Computed values

double perovskite Sr2AlTaO6, under an applied pressure of 2.5 GPa by DD-PBE0 => theoretical band gap 5.77 eV
V10InGa (C2/m) by r²SCAN+SOC => density of states within about 0.4 eV of the Fermi level 0.902 states/eV per atom
Br1 F2 I1 Rb2 (Cmcm) by r2SCAN => mean electron mass 1.02 electron masses
Cd5 Mg1 S4 Te2 (P3m1) by r2SCAN => energy of formation -0.83 eV per atom
AgAlSiSe4 (I-4) by PBEsol => hole mass (harmonic mean over directions) 0.973 m_e, shear modulus (Hill average) 20.82 GPa, Young's modulus (Hill average) 52.89 GPa, elastic constant C11 55.83 GPa, elastic constant C12 24.18 GPa, elastic constant C13 32.53 GPa
S1 Se2 Zn3 (I-4m2), +1.6% biaxial strain parallel to (001) by Stillinger-Weber (force field) => energy relative to the unstrained cell 3.359 meV/atom, mean in-plane stress, positive in tension 1.517 GPa
Hf3 O8 Ti1 (Immm), using the Hf3SiO8 cell parameters by HSE06 => theoretical band gap 4.44 eV
In1 N1 Y2 (C2/m) by PBEsol => density of states within about 0.4 eV of the Fermi level 0.582 states/eV per atom
Cd2 Hg1 S2 Te1 (Imm2) by Stillinger-Weber (force field) => shear modulus (Hill average) 25.96 GPa, Young's modulus (Hill average) 67.10 GPa, Poisson's ratio (Hill average) 0.292, longitudinal speed of sound in a polycrystal 3.780 km/s, transverse speed of sound in a polycrystal 2.047 km/s, elastic Debye temperature 225.1 K
Ga2 In1 N3 (Imm2), under an applied pressure of 2.5 GPa by PBEsol => longest distance from N to its first shell of neighbours 2.143 Å, change in volume -1.415 %
Cd3 Cl1 I2 Sb1 (Pm) by MACE-MPA-0 (machine-learned potential) => energy of formation -0.60 eV per atom
Ga2 S8 Zn5 (I-4m2) by PET-OMat-S (machine-learned potential) => lowest optical phonon at the zone centre (negative if imaginary) 65.17 cm⁻¹, mean lattice thermal conductivity at 300 K 11.23 W/(m K), lattice thermal conductivity across the c axis at 300 K 11.01 W/(m K), lattice thermal conductivity along the c axis at 300 K 11.66 W/(m K), mean lattice thermal conductivity at 300 K with a single isotope of each element 11.55 W/(m K)